First-principles data

DFT-LDA run on TiMo₂N₃ (titanium molybdenum nitride) (P6̄m2, #187) (remark: doubtful: it includes the strain energy of another functional's geometry) finished: energy difference ΔE with respect to the P3̄m1 ordered configuration = 19.69 meV per atom
AM05 run on HfZrN2 (R-3m) (remark: doubtful: it includes the strain energy of another functional's geometry) finished: energy difference ΔE with respect to the P3̄m1 ordered configuration = -6.981 meV per atom
vdW-DF run on Hf₄CNS₂ (P3̄1m, #162) (remark: doubtful: it includes the strain energy of another functional's geometry) finished: energy difference ΔE with respect to the P3̄m1 ordered configuration = -14.16 meV per atom
PBE+D3 run on Cu2InAlO4 (P312) (remark: doubtful: it includes the strain energy of another functional's geometry) finished: energy difference ΔE with respect to the P3̄m1 ordered configuration = -54.99 meV per atom
r2SCAN meta-GGA run on Zr₂CN (P3m1, #156) (remark: doubtful: it includes the strain energy of another functional's geometry) finished: energy difference ΔE with respect to the P3̄m1 ordered configuration = -19.33 meV per atom
rev-vdW-DF2 run on WMoTe4 (P3m1) finished: energy difference ΔE with respect to the P3̄m1 ordered configuration = -0.002 meV per atom
WC run on Cu₂ScGaO₄ (copper scandium gallium oxide) (P312, #149) (remark: doubtful: it includes the strain energy of another functional's geometry) finished: energy difference ΔE with respect to the P3̄m1 ordered configuration = 8.705 meV per atom
MACE-MPA-0 (machine-learned potential) run on LiSbTe2 (Pnnm) finished: energy difference ΔE with respect to the P3̄m1 ordered configuration = 18.60 meV per atom
optB88-vdW run on Zr4Al2CO (P312) (remark: doubtful: it includes the strain energy of another functional's geometry) finished: energy difference ΔE with respect to the P3̄m1 ordered configuration = -40.55 meV per atom